Computed values

GaInN<sub>2</sub> (P3m1); MACE-MPA-0 (machine-learned potential); cell volume per atom 13.8 Å^3/atom
Sn<sub>2</sub>Ge<sub>2</sub>SSe<sub>3</sub>, 2D form, biaxial strain ε<sub>∥</sub> = -0.5%; LDA (VWN); calculated smallest valence-to-conduction band gap at the same k-point 0.979 eV
NbCrC (P3m1), with the lattice vectors of NbVC; GGA-PBE; density of electronic states g(E) within roughly 0.2 eV on either side of the Fermi level 0.545 states/eV per atom; mean magnitude of the group velocity on the Fermi surface 3.525 10⁵ m/s
breithauptite (nickel antimonide); AM05; density of electronic states g(E) within roughly 0.2 eV on either side of the Fermi level 0.534 states/eV per atom; mean magnitude of the group velocity on the Fermi surface 5.906 10⁵ m/s
GeMoN2F4 (Amm2); PBE+D3(BJ) (remark: doubtful); cell parameter along the b axis 8.179 Å; c 5.020 Å
TiGe3O8 (C2/m); HSEsol; calculated smallest valence-to-conduction band gap at the same k-point 3.581 eV
Rh<sub>3</sub>Ge<sub>2</sub>Se<sub>2</sub> (R-3m), with the lattice vectors of Rh<sub>3</sub>Pb<sub>2</sub>Se<sub>2</sub>; GGA-PBE; density of electronic states g(E) within roughly 0.2 eV on either side of the Fermi level 0.428 states/eV per atom
nantokite (copper(I) chloride), (110)-plane biaxial strain: +1.5%, cell clamped out of plane; PBE+D3(BJ); strain-induced change in total energy 2.482 meV atom⁻¹; mean in-plane normal stress in the tension-positive convention 1.691 GPa